Relaxed structures from a DFT study of Ga on Al's site at the perfect basal screw dislocation in AlN (P63mc)

They can include metastable forms and reference structures, such as a clean host or a free molecule. Learned potentials proposed many of the starting structures, and made any amorphous part.

The defect in the perfect supercell (Al287GaN288), relaxed in r2SCAN:
576
Lattice="16.144 -14.9349 0 16.144 14.9349 0 0 0 12.4276" pbc="T T T"
N 17.938 -12.991 0
Al 14.35 -12.46 0
N 14.35 -10.559 0
N 19.736 -10.55 0
Al 12.556 -9.972 0
Al 17.938 -9.97 0
N 12.556 -8.072 0
N 17.938 -8.069 0
N 23.319 -8.072 0
Al 8.969 -7.485 0
Al 14.349 -7.481 0
Al 19.732 -7.482 0
N 8.97 -5.585 0
N 14.35 -5.582 0
N 19.732 -5.582 0
N 25.112 -5.584 0
Al 7.176 -4.997 0
Al 12.556 -4.994 0
Al 17.938 -4.994 0
Al 23.319 -4.994 0
N 7.177 -3.097 0
N 12.557 -3.095 0
N 17.938 -3.094 0
N 23.319 -3.094 0
N 28.698 -3.096 0
Al 3.593 -2.517 0
Al 8.97 -2.506 0
Al 14.351 -2.505 0
Al 19.732 -2.505 0
Al 25.112 -2.506 0
N 3.633 -0.622 0
N 8.972 -0.606 0
N 14.351 -0.606 0
N 19.731 -0.605 0
N 25.112 -0.606 0
N 30.492 -0.606 0
Ga 1.794 -0.007 0
Al 7.178 -0.017 0
Al 12.557 -0.017 0
Al 17.938 -0.017 0
Al 23.318 -0.017 0
Al 28.698 -0.017 0
N 7.177 1.884 0
N 12.557 1.883 0
N 17.938 1.883 0
N 23.319 1.883 0
N 28.7 1.884 0
Al 3.597 2.488 0
Al 8.97 2.473 0
Al 14.351 2.472 0
Al 19.731 2.472 0
Al 25.112 2.473 0
N 8.97 4.373 0
N 14.35 4.372 0
N 19.732 4.371 0
N 25.113 4.372 0
Al 7.176 4.963 0
Al 12.556 4.961 0
Al 17.938 4.96 0
Al 23.319 4.961 0
N 12.556 6.86 0
N 17.938 6.859 0
N 23.32 6.86 0
Al 14.349 7.448 0
Al 19.732 7.448 0
Al 8.969 7.451 0
N 14.348 9.346 0
N 19.732 9.348 0
Al 12.555 9.938 0
Al 17.938 9.937 0
N 17.938 11.838 0
Al 14.349 12.426 0
N 15.246 -13.049 1.554
Al 17.037 -12.448 1.561
N 11.659 -10.561 1.554
N 17.039 -10.55 1.557
Al 15.245 -9.967 1.554
Al 20.631 -9.967 1.555
N 9.866 -8.073 1.554
N 15.246 -8.068 1.554
N 20.63 -8.068 1.555
Al 11.659 -7.483 1.554
Al 17.041 -7.482 1.554
Al 22.423 -7.482 1.554
N 6.28 -5.588 1.554
N 11.66 -5.584 1.554
N 17.041 -5.582 1.554
N 22.423 -5.582 1.554
Al 9.866 -4.995 1.554
Al 15.247 -4.994 1.554
Al 20.629 -4.993 1.554
Al 26.009 -4.995 1.554
N 4.488 -3.102 1.556
N 9.867 -3.096 1.554
N 15.248 -3.094 1.554
N 20.628 -3.094 1.554
N 26.008 -3.095 1.554
Al 6.28 -2.508 1.555
Al 11.66 -2.506 1.554
Al 17.041 -2.505 1.554
Al 22.422 -2.505 1.554
Al 27.802 -2.507 1.554
N 0.874 -0.624 1.592
N 6.286 -0.607 1.557
N 11.661 -0.606 1.554
N 17.041 -0.606 1.554
N 22.422 -0.606 1.554
N 27.801 -0.606 1.554
Al 4.494 -0.015 1.559
Al 9.868 -0.017 1.554
Al 15.248 -0.017 1.554
Al 20.628 -0.017 1.553
Al 26.008 -0.017 1.553
Al 31.381 -0.016 1.558
N 4.486 1.886 1.554
N 9.867 1.884 1.554
N 15.247 1.883 1.554
N 20.628 1.883 1.554
N 26.009 1.884 1.553
Al 6.281 2.474 1.554
Al 11.66 2.472 1.554
Al 17.041 2.472 1.553
Al 22.422 2.472 1.553
Al 27.802 2.473 1.553
N 6.28 4.375 1.554
N 11.66 4.372 1.554
N 17.041 4.371 1.553
N 22.422 4.372 1.554
Al 9.866 4.962 1.554
Al 15.247 4.96 1.554
Al 20.629 4.96 1.554
Al 26.009 4.962 1.553
N 9.866 6.862 1.554
N 15.247 6.859 1.554
N 20.629 6.859 1.554
Al 11.659 7.45 1.554
Al 17.041 7.448 1.554
Al 22.423 7.448 1.554
N 11.658 9.349 1.554
N 17.04 9.348 1.554
Al 15.245 9.935 1.554
Al 20.63 9.935 1.555
N 15.242 11.833 1.554
Al 17.038 12.417 1.558
N 17.938 -13.049 3.107
Al 14.348 -12.461 3.108
N 14.349 -10.56 3.107
N 19.732 -10.559 3.107
Al 12.555 -9.972 3.107
Al 17.938 -9.967 3.109
N 12.556 -8.072 3.107
N 17.938 -8.068 3.108
N 23.319 -8.072 3.107
Al 8.969 -7.485 3.107
Al 14.35 -7.482 3.107
Al 19.732 -7.48 3.108
N 8.97 -5.585 3.107
N 14.35 -5.582 3.107
N 19.732 -5.581 3.107
N 25.112 -5.584 3.107
Al 7.176 -4.997 3.107
Al 12.557 -4.994 3.107
Al 17.938 -4.993 3.107
Al 23.319 -4.994 3.107
N 7.178 -3.097 3.108
N 12.557 -3.095 3.107
N 17.938 -3.094 3.107
N 23.318 -3.095 3.107
N 28.698 -3.097 3.107
Al 3.588 -2.509 3.107
Al 8.971 -2.506 3.107
Al 14.351 -2.505 3.107
Al 19.732 -2.505 3.107
Al 25.112 -2.506 3.107
N 3.589 -0.606 3.107
N 8.973 -0.606 3.108
N 14.351 -0.606 3.107
N 19.731 -0.606 3.107
N 25.111 -0.606 3.107
N 30.487 -0.607 3.11
Al 1.794 -0.016 3.116
Al 7.18 -0.017 3.109
Al 12.557 -0.017 3.107
Al 17.938 -0.017 3.107
Al 23.318 -0.017 3.107
Al 28.696 -0.017 3.109
N 7.177 1.884 3.108
N 12.557 1.883 3.107
N 17.938 1.883 3.107
N 23.319 1.883 3.107
N 28.698 1.884 3.107
Al 3.588 2.475 3.107
Al 8.97 2.473 3.107
Al 14.351 2.472 3.107
Al 19.732 2.472 3.107
Al 25.112 2.473 3.107
N 8.97 4.373 3.107
N 14.35 4.372 3.107
N 19.732 4.371 3.107
N 25.113 4.372 3.107
Al 7.176 4.963 3.108
Al 12.556 4.961 3.107
Al 17.938 4.96 3.107
Al 23.319 4.961 3.107
N 12.556 6.86 3.107
N 17.938 6.859 3.107
N 23.32 6.86 3.107
Al 14.35 7.448 3.108
Al 19.732 7.447 3.107
Al 8.969 7.451 3.107
N 14.348 9.347 3.108
N 19.732 9.346 3.108
Al 12.555 9.938 3.107
Al 17.939 9.934 3.109
N 17.939 11.833 3.11
Al 14.348 12.427 3.107
N 15.246 -13.05 4.66
Al 17.04 -12.46 4.661
N 11.659 -10.561 4.661
N 17.041 -10.56 4.661
Al 15.246 -9.971 4.66
Al 20.629 -9.971 4.661
N 9.866 -8.073 4.661
N 15.247 -8.071 4.66
N 20.629 -8.071 4.661
Al 11.659 -7.484 4.66
Al 17.041 -7.481 4.661
Al 22.423 -7.483 4.661
N 6.279 -5.586 4.661
N 11.66 -5.584 4.66
N 17.041 -5.582 4.661
N 22.422 -5.583 4.66
Al 9.867 -4.995 4.661
Al 15.247 -4.993 4.661
Al 20.629 -4.993 4.661
Al 26.009 -4.995 4.661
N 4.486 -3.097 4.661
N 9.867 -3.096 4.661
N 15.248 -3.094 4.66
N 20.628 -3.094 4.66
N 26.008 -3.096 4.661
Al 6.28 -2.507 4.661
Al 11.661 -2.506 4.661
Al 17.041 -2.505 4.66
Al 22.422 -2.505 4.66
Al 27.802 -2.506 4.661
N 0.896 -0.607 4.665
N 6.28 -0.606 4.661
N 11.661 -0.606 4.661
N 17.041 -0.606 4.66
N 22.422 -0.606 4.66
N 27.8 -0.606 4.661
Al 4.486 -0.017 4.661
Al 9.868 -0.017 4.661
Al 15.248 -0.017 4.66
Al 20.628 -0.017 4.66
Al 26.007 -0.017 4.661
Al 31.389 -0.017 4.661
N 4.485 1.885 4.66
N 9.867 1.884 4.661
N 15.247 1.883 4.66
N 20.628 1.883 4.66
N 26.008 1.884 4.66
Al 6.279 2.474 4.661
Al 11.66 2.472 4.661
Al 17.041 2.472 4.66
Al 22.422 2.472 4.66
Al 27.802 2.473 4.661
N 6.279 4.374 4.661
N 11.66 4.372 4.661
N 17.041 4.371 4.66
N 22.422 4.372 4.66
Al 9.866 4.962 4.661
Al 15.247 4.96 4.66
Al 20.629 4.96 4.661
Al 26.009 4.962 4.66
N 9.866 6.862 4.661
N 15.247 6.859 4.661
N 20.629 6.859 4.661
Al 11.659 7.45 4.66
Al 17.04 7.448 4.661
Al 22.423 7.449 4.66
N 11.658 9.35 4.661
N 17.04 9.347 4.661
Al 15.246 9.938 4.661
Al 20.629 9.938 4.661
N 15.246 11.838 4.66
Al 17.041 12.427 4.661
N 17.938 -13.05 6.214
Al 14.349 -12.461 6.214
N 14.349 -10.561 6.214
N 19.732 -10.56 6.214
Al 12.556 -9.972 6.214
Al 17.938 -9.97 6.214
N 12.556 -8.072 6.214
N 17.938 -8.071 6.214
N 23.319 -8.072 6.214
Al 8.969 -7.485 6.214
Al 14.35 -7.483 6.214
Al 19.732 -7.482 6.214
N 8.97 -5.585 6.214
N 14.351 -5.583 6.214
N 19.732 -5.582 6.214
N 25.112 -5.584 6.214
Al 7.176 -4.996 6.214
Al 12.557 -4.994 6.214
Al 17.938 -4.993 6.214
Al 23.319 -4.994 6.214
N 7.177 -3.096 6.214
N 12.557 -3.095 6.214
N 17.938 -3.094 6.214
N 23.318 -3.095 6.214
N 28.699 -3.096 6.214
Al 3.588 -2.507 6.214
Al 8.97 -2.506 6.214
Al 14.351 -2.505 6.214
Al 19.732 -2.505 6.214
Al 25.112 -2.506 6.214
N 3.589 -0.606 6.214
N 8.971 -0.606 6.214
N 14.351 -0.606 6.214
N 19.732 -0.605 6.214
N 25.111 -0.606 6.214
N 30.491 -0.606 6.214
Al 1.794 -0.016 6.214
Al 7.177 -0.017 6.214
Al 12.558 -0.017 6.214
Al 17.938 -0.017 6.214
Al 23.318 -0.017 6.214
Al 28.698 -0.017 6.214
N 7.176 1.884 6.214
N 12.557 1.883 6.214
N 17.938 1.883 6.214
N 23.318 1.883 6.214
N 28.699 1.884 6.214
Al 3.588 2.474 6.214
Al 8.97 2.473 6.214
Al 14.351 2.472 6.214
Al 19.732 2.472 6.214
Al 25.112 2.473 6.214
N 8.969 4.373 6.214
N 14.35 4.371 6.214
N 19.732 4.371 6.214
N 25.112 4.372 6.214
Al 7.176 4.963 6.214
Al 12.557 4.961 6.214
Al 17.938 4.96 6.214
Al 23.319 4.961 6.214
N 12.556 6.861 6.214
N 17.938 6.859 6.214
N 23.32 6.86 6.214
Al 14.35 7.449 6.214
Al 19.732 7.449 6.214
Al 8.969 7.451 6.214
N 14.349 9.349 6.214
N 19.732 9.348 6.214
Al 12.556 9.939 6.214
Al 17.938 9.937 6.214
N 17.938 11.837 6.214
Al 14.349 12.428 6.214
N 15.246 -13.05 7.767
Al 17.04 -12.46 7.766
N 11.659 -10.561 7.767
N 17.041 -10.559 7.766
Al 15.246 -9.971 7.767
Al 20.629 -9.971 7.767
N 9.866 -8.073 7.767
N 15.247 -8.071 7.767
N 20.629 -8.071 7.767
Al 11.659 -7.483 7.767
Al 17.041 -7.481 7.767
Al 22.423 -7.483 7.767
N 6.279 -5.586 7.767
N 11.66 -5.584 7.767
N 17.041 -5.582 7.767
N 22.422 -5.583 7.767
Al 9.867 -4.995 7.767
Al 15.247 -4.993 7.767
Al 20.629 -4.993 7.767
Al 26.009 -4.995 7.767
N 4.486 -3.097 7.767
N 9.867 -3.096 7.767
N 15.248 -3.094 7.767
N 20.628 -3.094 7.767
N 26.008 -3.095 7.767
Al 6.28 -2.507 7.767
Al 11.661 -2.506 7.767
Al 17.041 -2.505 7.767
Al 22.422 -2.505 7.767
Al 27.802 -2.506 7.767
N 0.896 -0.607 7.763
N 6.28 -0.606 7.767
N 11.661 -0.606 7.767
N 17.041 -0.606 7.767
N 22.422 -0.606 7.767
N 27.8 -0.606 7.766
Al 4.486 -0.017 7.767
Al 9.868 -0.017 7.767
Al 15.248 -0.017 7.767
Al 20.628 -0.017 7.767
Al 26.007 -0.017 7.767
Al 31.389 -0.017 7.766
N 4.485 1.885 7.768
N 9.867 1.884 7.767
N 15.247 1.883 7.767
N 20.628 1.883 7.767
N 26.008 1.884 7.767
Al 6.279 2.474 7.767
Al 11.66 2.472 7.767
Al 17.041 2.472 7.767
Al 22.422 2.472 7.767
Al 27.802 2.473 7.767
N 6.279 4.374 7.767
N 11.66 4.372 7.767
N 17.041 4.371 7.767
N 22.422 4.372 7.767
Al 9.866 4.962 7.767
Al 15.247 4.96 7.767
Al 20.629 4.96 7.767
Al 26.009 4.962 7.767
N 9.866 6.862 7.767
N 15.247 6.859 7.767
N 20.629 6.859 7.767
Al 17.04 7.448 7.767
Al 22.423 7.449 7.767
Al 11.659 7.45 7.767
N 11.658 9.35 7.767
N 17.04 9.347 7.767
Al 15.246 9.938 7.767
Al 20.629 9.938 7.767
N 15.246 11.838 7.767
Al 17.041 12.427 7.767
N 17.937 -13.049 9.32
Al 14.348 -12.461 9.32
N 14.349 -10.56 9.32
N 19.732 -10.559 9.321
Al 12.555 -9.972 9.32
Al 17.938 -9.967 9.318
N 12.556 -8.072 9.32
N 17.938 -8.068 9.319
N 23.319 -8.072 9.32
Al 8.969 -7.485 9.321
Al 14.349 -7.481 9.32
Al 19.732 -7.48 9.32
N 8.97 -5.585 9.32
N 14.35 -5.582 9.32
N 19.732 -5.581 9.32
N 25.112 -5.584 9.321
Al 7.176 -4.997 9.32
Al 12.557 -4.994 9.32
Al 17.938 -4.993 9.321
Al 23.319 -4.994 9.32
N 7.178 -3.097 9.32
N 12.557 -3.095 9.321
N 17.938 -3.094 9.321
N 23.318 -3.095 9.321
N 28.698 -3.097 9.32
Al 3.588 -2.509 9.321
Al 8.971 -2.506 9.32
Al 14.351 -2.505 9.321
Al 19.732 -2.505 9.321
Al 25.112 -2.506 9.321
N 3.588 -0.606 9.321
N 8.973 -0.606 9.32
N 14.351 -0.606 9.321
N 19.731 -0.606 9.321
N 25.111 -0.606 9.321
N 30.487 -0.607 9.317
Al 1.794 -0.015 9.312
Al 7.18 -0.016 9.319
Al 12.557 -0.017 9.321
Al 17.938 -0.017 9.321
Al 23.318 -0.017 9.321
Al 28.696 -0.017 9.319
N 7.177 1.884 9.32
N 12.557 1.883 9.321
N 17.938 1.883 9.321
N 23.319 1.883 9.321
N 28.698 1.884 9.32
Al 3.588 2.476 9.321
Al 8.97 2.473 9.32
Al 14.351 2.472 9.321
Al 19.731 2.472 9.321
Al 25.112 2.473 9.321
N 8.97 4.373 9.32
N 14.35 4.372 9.321
N 19.732 4.371 9.321
N 25.113 4.372 9.321
Al 7.176 4.963 9.32
Al 12.556 4.961 9.321
Al 17.938 4.96 9.321
Al 23.319 4.961 9.32
N 12.556 6.86 9.321
N 17.938 6.859 9.321
N 23.32 6.86 9.32
Al 14.35 7.448 9.32
Al 19.732 7.447 9.32
Al 8.969 7.451 9.321
N 14.348 9.347 9.32
N 19.732 9.346 9.32
Al 12.555 9.938 9.32
Al 17.938 9.935 9.319
N 17.939 11.832 9.318
Al 14.348 12.427 9.32
N 0.874 -0.622 10.836
N 15.246 -13.049 10.873
Al 17.036 -12.447 10.867
N 11.659 -10.561 10.874
N 17.038 -10.55 10.87
Al 15.244 -9.967 10.873
Al 20.631 -9.967 10.873
N 9.866 -8.073 10.874
N 15.246 -8.068 10.874
N 20.63 -8.068 10.873
Al 11.659 -7.483 10.874
Al 17.041 -7.482 10.874
Al 22.423 -7.481 10.874
N 6.28 -5.587 10.874
N 11.66 -5.584 10.874
N 17.041 -5.582 10.874
N 22.423 -5.582 10.874
Al 9.866 -4.995 10.874
Al 15.247 -4.994 10.874
Al 20.629 -4.993 10.874
Al 26.009 -4.995 10.874
N 4.488 -3.102 10.871
N 9.867 -3.096 10.874
N 15.248 -3.094 10.874
N 20.628 -3.094 10.874
N 26.008 -3.095 10.874
Al 6.28 -2.508 10.873
Al 11.661 -2.506 10.874
Al 17.041 -2.505 10.874
Al 22.422 -2.505 10.874
Al 27.802 -2.507 10.874
N 6.286 -0.607 10.871
N 11.661 -0.606 10.874
N 17.041 -0.606 10.874
N 22.422 -0.606 10.874
N 27.801 -0.606 10.874
Al 4.494 -0.015 10.869
Al 9.868 -0.017 10.874
Al 15.248 -0.017 10.874
Al 20.628 -0.017 10.874
Al 26.008 -0.017 10.874
Al 31.381 -0.015 10.87
N 4.486 1.886 10.875
N 9.867 1.884 10.874
N 15.247 1.883 10.874
N 20.628 1.883 10.874
N 26.009 1.884 10.874
Al 6.281 2.474 10.874
Al 11.66 2.472 10.874
Al 17.041 2.472 10.874
Al 22.422 2.472 10.874
Al 27.802 2.473 10.874
N 6.28 4.375 10.874
N 11.66 4.372 10.874
N 17.041 4.371 10.874
N 22.422 4.372 10.874
Al 9.866 4.962 10.874
Al 15.247 4.96 10.874
Al 20.629 4.96 10.874
Al 26.009 4.962 10.874
N 9.865 6.862 10.874
N 15.247 6.859 10.874
N 20.629 6.859 10.874
Al 11.659 7.45 10.874
Al 17.041 7.448 10.874
Al 22.423 7.448 10.874
N 11.658 9.349 10.874
N 17.04 9.347 10.874
Al 15.245 9.935 10.874
Al 20.63 9.935 10.873
N 15.243 11.833 10.874
Al 17.038 12.418 10.87
